DFT results

r²SCAN predicts that TaInSe4 [P2/c] has a shortest In–X distance (X in the first shell) of 2.671 Å and a maximum distance from In to its first-shell neighbors of 2.844 Å.